Calculated properties

When ZrTiO<sub>4</sub> (space group P-4m2) is calculated with LDA (remark: doubtful), the effective mass of electrons is 0.92 m0. We ran r2SCAN on α-AlF<sub>3</sub> and found that its effective mass of electrons is 0.55 m0.